{"formula": "Al4B6O15", "sg": "R3, no. 146", "xc": "r²SCAN", "ε_∞ (r2SCAN)": 2.58}
{"formula": "C6H4P4N2F8", "sg": "P-1, no. 2", "xc": "r²SCAN", "ε_∞ (r2SCAN)": 2.49}